First-principles data

According to DFT-r2SCAN, intermetallic K<sub>2</sub>CdSn (Cmcm) has a formation energy from the elements of -0.29 eV/atom.

At the r2SCAN+rVV10 level, TlInSi<sub>2</sub>Se<sub>6</sub> (I4/mcm) shows a formation energy from the elements of -0.54 eV/atom.